Within DFT (r2SCAN), the (102) surface of Cu2AlBS4 (I-4) is found to have an E$_{surf}$ of 0.59 J/m2.

AuCdSb (F$\bar{4}$3m, #216) was studied in DFT (r2SCAN), where its B$_0$ equals 81 GPa.

telluronevskite (Bi$_3$TeSe$_2$) was studied in r²SCAN+D4, where its B$_0$ equals 32 GPa.

a (011)-oriented Cu$_2$GeSeS$_2$ surface (Imm2, #44) was studied in r²SCAN+rVV10, where its E$_{surf}$ equals 0.57 J/m2.

Within DFT (r2SCAN), a (110)-oriented Co$_4$Al$_3$Ge surface (Im$\bar{3}$m, #229) (remark: on the CoAl side of (110), next to Al and Co) is found to have a DFT-r2SCAN reaction barrier for N$_2$ dissociation starting from the free molecule and clean surface of 1.36 eV, an energy barrier for N$_2$ dissociation from the molecularly adsorbed state (r²SCAN) of 2.07 eV, a r2SCAN saddle-point energy for N$_2$ dissociation of 1.362 eV and a final-state energy for N$_2$ dissociation onto adjacent sites (r2SCAN) of -0.54 eV.

Ca$_2$Cu$_3$ (Cmcm, #63) was studied in DFT (r2SCAN), where its average volume per atom equals 21.1 Å^3/atom.

Within DFT (r2SCAN), a (170)-oriented CaIrIn$_2$ surface (Cmcm, #63) is found to have an E$_{surf}$ of 0.92 J/m2.

Within hybrid DFT (HSE06), Ba$_2$MgSi$_2$O$_7$ (P$\bar{4}$2$_1$m, #113) is found to have a theoretical smallest direct gap of 6.37 eV.

Within hybrid DFT (HSE06), a neutral $\mathrm{V_{O}}$ center in HgMoO$_4$ (I4$_1$/a, #88) is found to have a change in net magnetic moment per vacancy of 0.00 Bohr magnetons.

Within DFT (r2SCAN), NdCoSi$_2$ (Cmcm, #63) is found to have an average volume per atom of 17.1 Å^3/atom.

Within hybrid DFT (HSE06), Sr$_3$Al$_3$Ge$_2$SbO$_{14}$ (P321, #150) is found to have a theoretical smallest direct gap of 5.55 eV.

Within DFT (r2SCAN), InGa$_3$Se$_4$ (Pm, #6) is found to have a mass per unit volume of 4.94 g cm⁻³, an E$_{hull}$ (compound itself excluded from the hull) of 18 meV per atom and an energy of cohesion of 3.30 eV atom⁻¹.

Within r²SCAN+rVV10, Ba$_4$Al$_3$Si$_5$ (P$\bar{6}$m2, #187) is found to have a mass per unit volume of 3.96 g cm⁻³, an E$_{hull}$ (compound itself excluded from the hull) of 9 meV per atom, an energy of cohesion of 4.16 eV atom⁻¹ and a total density of states (TDOS) at E$_F$ of 0.45 per eV per atom.

Within r²SCAN+rVV10, InSbTe (Pnma, #62) is found to have an enthalpy of formation of -0.30 eV atom⁻¹.

Within DFT (r2SCAN), a (111)-oriented BaSn$_3$S$_4$ surface (Pm, #6) is found to have an E$_{surf}$ of 0.31 J/m2.

Hf$_3$TaRu$_4$ (P4/mmm, #123) was studied in DFT (r2SCAN), where its elongation of the equilibrium crystal habit equals 1.01, its equilibrium morphology flatness equals 1, its weighted surface energy γ̄ (Wulff shape) equals 2.42 J/m2, its 5 nm particle formation energy equals -0.418 eV atom⁻¹ and its sphericity Ψ of the equilibrium particle shape equals 0.95.

Within DFT (r2SCAN), a (10$\bar{1}$2)-oriented Zr$_9$O$_2$N$_4$ surface (P$\bar{3}$c1, #165) is found to have a WF of 2.98 eV.

Within BEEF-vdW, on RPBE's structures, a (11$\bar{2}$0)-oriented Mn$_3$CoSi$_4$ surface (R3, #146) (slab: large) is found to have a ΔE$_{ads}$ of N* (DFT, BEEF-vdW) of -0.34 eV, a ΔE$_{ads}$ of O* (DFT, BEEF-vdW) of -0.98 eV and a BEEF-vdW adsorption energy of N relative to that of O of 0.64 eV.

La$_2$Ir$_2$Si (C2/c, #15) was studied in DFT (LDA), where its average volume per atom equals 20.6 Å^3/atom.

Within r²SCANh, BiMg2VO6 (Cmcm) is found to have an enthalpy of formation of -2.48 eV atom⁻¹.

Within a hydrogen-like model (on r²SCAN's band mass), interstitial Cu in Ag2ZnSiO4 (Pc) (remark: a hydrogen-like estimate) is found to have a donor ionization energy ΔE$_D$ from the conduction band edge of 0.05 eV.

A $\mathrm{Se_{i}}$ center in cubic NiP$_2$ (Pa$\bar{3}$, #205) was studied in DFT (r2SCAN) (remark: with the framework broken), where its binding energy of a single interstitial Se atom equals -3.61 eV.

Within hybrid DFT (HSE06), GdMn$_2$O$_5$ (Pbam, #55) is found to have a theoretical energy gap of 3.04 eV.

Tm$_2$TiO$_5$ (Pnma, #62) was studied in G0W0 with the Bethe-Salpeter equation (from r²SCAN) (remark: 4f levels left out), where its lowest G₀W₀-BSE excitation energy at Q = 0 equals 4.95 eV and its theoretical binding energy of the exciton associated with the optical gap equals 1.02 eV.